Crystal	Symmetry	Case	Method	Remark	Result
Mn₅CuS₈	F4̄3m	neutral missing S atom (next to 1 Cu and 3 Mn), periodic cell with 28 atoms	PBEsol+DMFT	-	largest local d moment surviving at long times in the paramagnet 3.637 Bohr magnetons; highest instantaneous on-site magnetic moment of the d electrons 3.804 Bohr magnetons
Sn₄Co	I4₁/acd	(001) surface, 11.5 Å thick layer	LDA	doubtful: it includes the strain energy of another functional's geometry	surface energy γ 0.67 J/m^2